When NbNi3 (space group Pmmn) is calculated with r²SCAN, the density is 9.29 g cm⁻³, the decomposition energy (negative if stable) is -79 meV per atom, the E_coh per atom is 5.36 eV/atom and the Fermi-level density of states is 0.63 per eV per atom.
We ran r²SCAN on Ca5Al2 (space group Ibam) and found that its density is 1.89 g cm⁻³, its decomposition energy (negative if stable) is 24 meV per atom, its E_coh per atom is 2.68 eV/atom and its Fermi-level density of states is 0.34 per eV per atom.
When YPS (space group Pnma) is calculated with r2SCAN+rVV10, the density is 4.25 g cm⁻³, the decomposition energy (negative if stable) is -61 meV per atom and the E_coh per atom is 5.50 eV/atom.
When AgCuZnSnSe4 (space group I-4) is calculated with r²SCAN, the density is 5.65 g cm⁻³, the decomposition energy (negative if stable) is 13 meV per atom and the E_coh per atom is 3.14 eV/atom.
We ran r²SCAN on Ca2IrO3 (space group Immm, orthorhombic) and found that its density is 6.77 g cm⁻³, its decomposition energy (negative if stable) is 174 meV per atom, its E_coh per atom is 5.54 eV/atom and its Fermi-level density of states is 0.33 per eV per atom.
We ran r²SCAN on Ca3YZn4 (space group Amm2, orthorhombic) and found that its density is 3.88 g cm⁻³, its decomposition energy (negative if stable) is 44 meV per atom, its E_coh per atom is 2.28 eV/atom and its Fermi-level density of states is 0.88 per eV per atom.
We ran r²SCAN on CoPtSn4 (space group P4/mmm) and found that its density is 9.64 g cm⁻³, its decomposition energy (negative if stable) is 22 meV per atom, its E_coh per atom is 4.11 eV/atom and its Fermi-level density of states is 0.27 per eV per atom.
When Ag2PbS3 (space group P21/c) is calculated with r²SCAN, the density is 5.55 g cm⁻³, the decomposition energy (negative if stable) is 162 meV per atom and the E_coh per atom is 3.03 eV/atom.
We ran r2SCAN+rVV10 on galena (PbS) (space group Fm-3m, cubic) and found that its density is 7.58 g cm⁻³ and its E_coh per atom is 3.76 eV/atom. In the lab, it shows a density of 7.6 g/cm³ (cubic, 298 K) and a cohesive energy of 574.2 kJ/mol (298 K).
We ran r2SCAN+rVV10 on Zr3AlC2 MAX phase (space group P63/mmc) and found that its density is 5.65 g cm⁻³, its decomposition energy (negative if stable) is 21 meV per atom, its E_coh per atom is 7.05 eV/atom and its Fermi-level density of states is 0.26 per eV per atom. When it is measured, the density is 5.77 g/cm³ (theoretical density from lattice parameters).
When RaSiO3 (space group Pm-3m) is calculated with r²SCAN, the density is 8.61 g cm⁻³, the decomposition energy (negative if stable) is 709 meV per atom and the E_coh per atom is 5.37 eV/atom.
When Ba2In2O5 (space group Ima2) is calculated with r²SCAN, the density is 6.33 g cm⁻³, the decomposition energy (negative if stable) is 1 meV per atom and the E_coh per atom is 4.88 eV/atom.
We ran r²SCAN on LaMg4Cu (space group P-62m, hexagonal) and found that its density is 3.58 g cm⁻³, its decomposition energy (negative if stable) is 11 meV per atom, its E_coh per atom is 2.57 eV/atom and its Fermi-level density of states is 0.63 per eV per atom.
When AgSnF6 (space group P-1, triclinic) is calculated with r²SCAN, the density is 4.86 g cm⁻³, the decomposition energy (negative if stable) is -33 meV per atom and the E_coh per atom is 3.60 eV/atom.
We ran r²SCAN on CuIn2AsTe2 (space group I-4m2, tetragonal) and found that its density is 5.80 g cm⁻³, its decomposition energy (negative if stable) is 2 meV per atom and its E_coh per atom is 3.06 eV/atom.
We ran r²SCAN on rock-salt BeO and found that its density is 3.50 g cm⁻³, its decomposition energy (negative if stable) is 504 meV per atom and its E_coh per atom is 5.79 eV/atom. In experiments on BeO (bromellite, P63mc), the density is 3.0104 g/cm³ (X-ray density). In experiments on BeO (hexagonal, P63mc), the cohesive energy is 6.07 eV per atom (atomization enthalpy at 298 K, thermochemical cycle).